Calculated properties

| Compound | Case | Theory | Remark | E<sub>z</sub> in the film (+z along the out-of-plane polarization) [MV/cm] |
|---|---|---|---|---|
| a shorted capacitor of wurtzite AlN (0001) between Cr(001) electrodes | 8 cation planes thick, bcc Cr strained to fit the film, abrupt single-domain model | r2SCAN+rVV10 | not checked against measurements; sensitive to spin | 0.0 |
| a shorted capacitor of polar (Pca21) Hf0.5Zr0.5O2 (001) between Ti-ended TiN(111) electrodes | 8 cation planes thick, ordered alloy, rock-salt TiN strained to fit the film, abrupt single-domain model, polarization counted from cubic fluorite, with Y in place of all the outermost cations and 1/2 O removed for each outermost cation at its top interface, polarized away from the top interface | RPBE on r2SCAN+rVV10 geometries | not checked against measurements; the film became distorted at an interface | -7.9 |